Calculated properties

A (10-10) slab of hexagonal Laves phase TaCr2 (12.6 Å slab) was studied in PET-OMAD-S (machine-learned potential), where its surface energy per unit area equals 3.2 J m⁻².
Within HSE06@PBE, the point defect Al_{In} (next to 1 As and 3 P) in In2Ga4P3As3 (space group No. 1) (1 in every 6 substituted) is found to have a calculated largest gap near E_F of 1.595 eV and a calculated energy gap between occupied and unoccupied states of 1.595 eV.
The point defect Cl_{O} in RuO2 (space group No. 136) (Cl doping level: 25%) was studied in r²SCAN (remark: doubtful: the average over energy may be far from the value at the Fermi level itself, and can even change the other way), where its electronic density of states near the Fermi level (within about 0.4 eV) equals 0.495 states/eV per atom.
A (10-11) slab of Te-I (8.4 Å slab) was studied in revPBE+D3(BJ), where its surface energy per unit area equals 0.9 J m⁻².